compound  system  theory  remark  result
CH₃OH(a) → CH₂OH(a) + H(a) on the Mo(110) surface with a preadsorbed fluorine density of 7.1 atoms/nm²  cell cross-section 1.12 nm^2  harmonic transition-state theory on r²SCAN+rVV10//rev-vdW-DF2  the same calculation in rev-vdW-DF2 missed its lab check on clean surfaces' barriers; the barrier may be too high, as the path starts above the reactants' lowest state; the layer rearranges into a higher form than its reference, and a lower one may exist  log10 of the forward rate constant in s⁻¹ at 200 °C 3.4; log10 of the forward rate constant in s⁻¹ at 300 °C 5.0; log10 of the forward rate constant in s⁻¹ at 400 °C 6.2
reaction Rh(EtCp)(CO)2* + O* → Rh(EtCp)(CO)* + CO2* on Rh(111)  -  harmonic transition-state theory on rev-vdW-DF2  this method missed its lab check on barriers  log10(k_f/s⁻¹) at 200 °C, per site at unit coverages -0.9; log10(k_f/s⁻¹) at 300 °C, per site at unit coverages 1.5; log10(k_f/s⁻¹) at 400 °C, per site at unit coverages 3.2; log10 k_b (s⁻¹ per site, unit coverages) at 300 °C 2.7
step in which adsorbed Ru(C₂H₅) and adsorbed O react to give adsorbed Ru(CH₃CH) and adsorbed OH on Ru(101̄1)  -  harmonic transition-state theory on rev-vdW-DF2  this method missed its lab check on barriers; the barrier may be too low, as DFT didn't follow the whole path  log10(k_f/s⁻¹) at 200 °C, per site at unit coverages -1.7; log10(k_f/s⁻¹) at 300 °C, per site at unit coverages 0.8; log10(k_f/s⁻¹) at 400 °C, per site at unit coverages 2.6; log10 k_b (s⁻¹ per site, unit coverages) at 300 °C 4.8
loss of one H atom from adsorbed CH₃C(C)N to the surface, forming CH₂C(C)N* and H*, on Al-terminated Al₃Ta(110)  -  harmonic transition-state theory on optB88-vdW//rev-vdW-DF2  the same calculation in rev-vdW-DF2 missed its lab check on barriers  log10 of the forward rate constant in s⁻¹ at 200 °C -1.5; log10 of the forward rate constant in s⁻¹ at 300 °C 0.9; log10 of the forward rate constant in s⁻¹ at 400 °C 2.6; log10 k_b (s⁻¹ per site, unit coverages) at 300 °C 7.6
IrCl(CO)₃(a) → IrCl(CO)₂(a) + CO(a) on the iridium (111) surface  -  harmonic transition-state theory on optB88-vdW//rev-vdW-DF2  the same calculation in rev-vdW-DF2 missed its lab check on barriers; it probably has a faster way to split  log10 of the forward rate constant in s⁻¹ at 200 °C 12.4; log10 of the forward rate constant in s⁻¹ at 300 °C 12.4; log10 of the forward rate constant in s⁻¹ at 400 °C 12.4; log10 k_b (s⁻¹ per site, unit coverages) at 300 °C 6.9; log10 of the reaction probability per incident gas molecule at 300 °C 0.0
step in which adsorbed CH₂NCH₂ and adsorbed O react to give adsorbed CH₂NCH and adsorbed OH on Cu(111)  -  harmonic transition-state theory on RPBE//rev-vdW-DF2  -  log10(k_f/s⁻¹) at 200 °C, per site at unit coverages 3.3; log10(k_f/s⁻¹) at 300 °C, per site at unit coverages 5.0; log10(k_f/s⁻¹) at 400 °C, per site at unit coverages 6.2; log10 k_b (s⁻¹ per site, unit coverages) at 300 °C 4.1
the reaction CH2C* → CH2* + C* on Si-terminated hexagonal MoSi2(10-11)  -  harmonic transition-state theory on optB88-vdW//rev-vdW-DF2  the same calculation in rev-vdW-DF2 missed its lab check on barriers; no saddle was found on the path  log10 of the forward rate constant in s⁻¹ at 200 °C -2.5; log10 of the forward rate constant in s⁻¹ at 300 °C 0.4; log10 of the forward rate constant in s⁻¹ at 400 °C 2.4; log10 k_b (s⁻¹ per site, unit coverages) at 300 °C 0.7
the reaction Ti(CH3)2Cp2* → Ti(CH3)2(Cp)* + (Cp)* on Si-terminated C54-TiSi2(111)  -  harmonic transition-state theory on rev-vdW-DF2  this method missed its lab check on barriers; a much lower path may exist; DFT didn't follow the whole path  log10 of the forward rate constant in s⁻¹ at 200 °C 1.8; log10 of the forward rate constant in s⁻¹ at 300 °C 3.8; log10 of the forward rate constant in s⁻¹ at 400 °C 5.2; log10 of the reaction probability per incident gas molecule at 300 °C -8.1